LaCu2In (No. 225), Pd_Cu, 1/16 substitution / r2SCAN / cell parameter a 6.864 Å / average nearest-neighbor distance at the 8-coordinate dopant site 2.992 Å / relative change in volume per atom 0.474 %
Ni2RhTe4 (No. 12) / LAK / density of states within about 0.4 eV of the Fermi energy 0.538 states/eV per atom